First-principles data

the RPA on formation and cohesion (on r²SCAN's orbitals) gives C49 hafnium disilicide (Cmcm) a RPA cohesive energy of 5.57 eV/atom and a RPA formation energy of -0.48 eV/atom.

the RPA on formation and cohesion (on r²SCAN's orbitals) predicts that Y2Rh12Ge7 (P-6) has a RPA cohesive energy of 5.65 eV/atom and a RPA formation energy of -0.721 eV/atom.

the RPA on formation and cohesion (on r²SCAN's orbitals) predicts that AsSeI (P2₁/c) has a RPA cohesive energy of 2.31 eV/atom and a RPA formation energy of -0.187 eV/atom.

the RPA on formation and cohesion (on r²SCAN's orbitals) gives GaNi₃ (Pm3̄m) a RPA cohesive energy of 4.20 eV/atom and a RPA formation energy of -0.323 eV/atom.

the RPA on formation and cohesion (on r²SCAN's orbitals) predicts that Ir₄Si₅ (P2₁/m) has a RPA cohesive energy of 6.33 eV/atom and a RPA formation energy of -0.628 eV/atom.

the RPA on formation and cohesion (on r²SCAN's orbitals) predicts that AgCa₂Ge₂ (C2/m) has a RPA cohesive energy of 3.24 eV/atom and a RPA formation energy of -0.523 eV/atom.

the RPA on formation and cohesion (on r²SCAN's orbitals) gives PdMg₃ (P6₃/mmc) a RPA cohesive energy of 2.32 eV/atom and a RPA formation energy of -0.40 eV/atom.

the RPA on formation and cohesion (on r²SCAN's orbitals) predicts that L12 Co₃Ta (Pm3̄m) has a RPA cohesive energy of 5.30 eV/atom.

the RPA on formation and cohesion (on r²SCAN's orbitals) gives β-boron oxide a RPA cohesive energy of 6.29 eV/atom and a RPA formation energy of -2.58 eV/atom. Experimentally, B2O3 (phase not stated) has a cohesive energy of 3145.7 kJ/mol (298 K, standard enthalpy of atomisation). Experimentally, B2O3 (α (hexagonal), P3121) has a formation enthalpy of -1272.8 kJ/mol (single crystal).

the RPA on formation and cohesion (on r²SCAN's orbitals) predicts that ScBC (P6₃/mmc) has a RPA cohesive energy of 6.19 eV/atom and a RPA formation energy of -0.64 eV/atom.

the RPA on formation and cohesion (on r²SCAN's orbitals) gives W₄TaSi₁₀ (I4/mmm) a RPA cohesive energy of 6.06 eV/atom and a RPA formation energy of -0.297 eV/atom.

the RPA on formation and cohesion (on r²SCAN's orbitals) predicts that RhYGe₂ (Immm) has a RPA cohesive energy of 5.29 eV/atom and a RPA formation energy of -0.87 eV/atom.

the RPA on formation and cohesion (on r²SCAN's orbitals) gives Ca₄AsBr₅ (C2/m) a RPA cohesive energy of 3.59 eV/atom.

the RPA on formation and cohesion (on r²SCAN's orbitals) gives Rh₂Te₃ (R3̄c) a RPA cohesive energy of 3.99 eV/atom and a RPA formation energy of -0.40 eV/atom.

the RPA on formation and cohesion (on r²SCAN's orbitals) gives Ir₃Tc (P6₃/mmc) a RPA cohesive energy of 7.35 eV/atom and a RPA formation energy of -0.187 eV/atom.

the RPA on formation and cohesion (on r²SCAN's orbitals) gives LiSiBO4 (I-4) a RPA cohesive energy of 5.86 eV/atom and a RPA formation energy of -2.819 eV/atom.